At the ωB97X-D3(BJ) level, gaseous Hf(OMe)4(AsH3)⁺ (doublet, rearranged, cation of: (arsine)tetramethoxohafnium) shows a Hf Hirshfeld charge of 0.83 e and a Hirshfeld spin density on Hf of 0.05.
According to r²SCAN with semicore states, a Ga atom (bonded to 6 O at 1.92 to 2.04 Å) in amorphous 1:4:1 indium-gallium-zinc oxide (undefected host, quenched structure no. 2) (remark: such values missed their lab check; a learned potential made the glass) has a C_Q (e²qQ/h) of ⁷¹Ga of -7.3 MHz.
According to HSE06 hybrid DFT, the H–Mg complex (H_{i}–Mg_{Si}) in 4H-SiC (4H polytype, charge 0, spin 1/2, on the quasi-cubic site of Si, about C1 symmetry, nucleus: Si with 4 C at 1.85 to 1.89 Å, 1.85 Å from the atom with the most spin, the higher in isotropic coupling's size of 2 such) (remark: the isotropic part lacks core polarization) has a ²⁹Si HFC A_xx (principal value of smallest magnitude) of 28.5 MHz, an intermediate-magnitude principal value of the ²⁹Si hyperfine tensor of 31.9 MHz and a largest-magnitude principal value of the ²⁹Si hyperfine tensor of 33.2 MHz.
At the HSE06 hybrid DFT level, Rh3Ga5 (P-1) (r2SCAN structure, axes a < b < c) shows an average Fermi velocity of 4.05 ×10⁵ m/s.